| compound | symmetry | method | result |
|---|---|---|---|
| Au<sub>8</sub>In<sub>2</sub>Al | C2/m | r²SCAN | plasma frequency 6.29 eV; √⟨v_F²⟩ 10.0 ×10⁵ m/s; ρ<sub>0</sub> × λ 13.2 ×10⁻¹⁶ Ω m²; minimum plasma frequency 5.70 eV; maximum plasma frequency 7.07 eV; ρλ product along the best axis 11.2 ×10⁻¹⁶ Ω m² |
| Ta<sub>4</sub>Ir<sub>5</sub>Zn | P4/mmm | r²SCAN | plasma frequency 6.48 eV; √⟨v_F²⟩ 5.81 ×10⁵ m/s; ρ<sub>0</sub> × λ 7.52 ×10⁻¹⁶ Ω m²; minimum plasma frequency 5.35 eV; maximum plasma frequency 6.98 eV; ρλ product along the best axis 6.30 ×10⁻¹⁶ Ω m² |
| Na<sub>2</sub>CeHfSe<sub>4</sub> | P2/m | r2SCAN+rVV10 | plasma frequency 2.23 eV; √⟨v_F²⟩ 3.44 ×10⁵ m/s; ρ<sub>0</sub> × λ 35.6 ×10⁻¹⁶ Ω m²; minimum plasma frequency 0.85 eV; maximum plasma frequency 3.14 eV; ρλ product along the best axis 20.1 ×10⁻¹⁶ Ω m² |
| KBi<sub>4</sub>S<sub>6</sub> | Cmcm | r2SCAN+rVV10 | plasma frequency 2.68 eV; √⟨v_F²⟩ 6.65 ×10⁵ m/s; ρ<sub>0</sub> × λ 50.2 ×10⁻¹⁶ Ω m²; minimum plasma frequency 0.49 eV; maximum plasma frequency 4.34 eV; ρλ product along the best axis 19.9 ×10⁻¹⁶ Ω m² |
| YMg<sub>7</sub>Ag<sub>5</sub> | Imm2 | r²SCAN | plasma frequency 4.31 eV; √⟨v_F²⟩ 5.41 ×10⁵ m/s; ρ<sub>0</sub> × λ 15.6 ×10⁻¹⁶ Ω m²; minimum plasma frequency 4.24 eV; maximum plasma frequency 4.45 eV; ρλ product along the best axis 14.4 ×10⁻¹⁶ Ω m² |
| MoCo5 | P-62m | r²SCAN | plasma frequency 3.90 eV; √⟨v_F²⟩ 2.67 ×10⁵ m/s; ρ<sub>0</sub> × λ 9.39 ×10⁻¹⁶ Ω m²; minimum plasma frequency 3.69 eV; maximum plasma frequency 4.28 eV; ρλ product along the best axis 7.27 ×10⁻¹⁶ Ω m² |
| RhAu<sub>2</sub>Zn<sub>6</sub> | C2/m | r²SCAN | plasma frequency 5.80 eV; √⟨v_F²⟩ 8.95 ×10⁵ m/s; ρ<sub>0</sub> × λ 13.7 ×10⁻¹⁶ Ω m²; minimum plasma frequency 5.20 eV; maximum plasma frequency 6.29 eV; ρλ product along the best axis 11.8 ×10⁻¹⁶ Ω m² |
| SrMg3 | Fm-3m | r²SCAN | plasma frequency 4.59 eV; √⟨v_F²⟩ 6.51 ×10⁵ m/s; ρ<sub>0</sub> × λ 16.6 ×10⁻¹⁶ Ω m² |